{"compound": "Co6GaB2", "space_group": "Immm, no. 71", "method": "r2SCAN", "density [g/cc]": 8.53, "decomposition energy ΔE_d (compound minus competing phases) [meV per atom]": 75, "energy of cohesion [eV/atom]": 4.94, "electronic density of states at the Fermi level N(E_F) [per eV per atom]": 0.74}
{"compound": "calcium ferrite-type magnesium aluminium oxide", "method": "r2SCAN", "density [g/cc]": 3.96, "decomposition energy ΔE_d (compound minus competing phases) [meV per atom]": 91, "energy of cohesion [eV/atom]": 6.06, "experiment": "MgAl2O4 (Fd-3m): cohesive energy = 6.101 eV per atom; MgAl2O4 (spinel, Fd-3m): density = 3.58 g/cm³"}
{"compound": "germanium(IV) oxide (GeO2)", "space_group": "I4/m, no. 87", "method": "r2SCAN", "density [g/cc]": 5.68, "decomposition energy ΔE_d (compound minus competing phases) [meV per atom]": 46, "energy of cohesion [eV/atom]": 4.96, "experiment": "GeO2 (phase not stated): cohesive energy = 5.01 eV per atom (heats of formation); GeO2 (α): density = 6.239 g/cm³"}
{"compound": "WMoCo2B2", "space_group": "Pmn21, no. 31", "method": "r2SCAN", "density [g/cc]": 11.52, "decomposition energy ΔE_d (compound minus competing phases) [meV per atom]": 1, "energy of cohesion [eV/atom]": 6.28, "electronic density of states at the Fermi level N(E_F) [per eV per atom]": 0.23}
{"compound": "NaInTe2", "space_group": "I-42d, no. 122", "system": "no spin", "method": "r2SCAN+rVV10", "density [g/cc]": 4.38, "energy of cohesion [eV/atom]": 2.89}
{"compound": "tetragonal strontium nickel molybdate", "method": "r2SCAN+U", "density [g/cc]": 5.80, "decomposition energy ΔE_d (compound minus competing phases) [meV per atom]": -21}
{"compound": "Ti8CN2", "space_group": "C2/m, no. 12", "method": "r2SCAN", "density [g/cc]": 4.68, "decomposition energy ΔE_d (compound minus competing phases) [meV per atom]": 86, "energy of cohesion [eV/atom]": 5.89, "electronic density of states at the Fermi level N(E_F) [per eV per atom]": 0.40}
{"compound": "Ta6W5Sn2", "space_group": "I4/mmm, no. 139", "method": "r2SCAN", "density [g/cc]": 15.60, "decomposition energy ΔE_d (compound minus competing phases) [meV per atom]": 104, "energy of cohesion [eV/atom]": 7.23, "electronic density of states at the Fermi level N(E_F) [per eV per atom]": 0.78}